{"formula": "model 3 of the SiO₂/Si(001) interface", "case": "Si dangling bond (backed by three Si, a centre of the Pb family) with Al in place of the Si near the interface, located in Si, interface 1 at a distance of 0.9 Å", "xc": "HSE06 hybrid DFT", "remark": "one site in one model; this method missed its lab check", "Fermi-contact term A_iso for Al-27, atom of highest spin density, q = -1 [MHz]": 556.6}
{"formula": "single O vacancy near where Al₂O₃ meets the As-terminated (001) face of GaAs", "case": "2.5 Å from the upper As-terminated (001) face of GaAs, interface 1, into amorphous Al₂O₃, 3 Al bonded", "xc": "HSE06 hybrid DFT", "remark": "one site in one model; this method missed its lab check", "Fermi-contact term A_iso for Al-27, atom of highest spin density, q = +1 [MHz]": 406.4}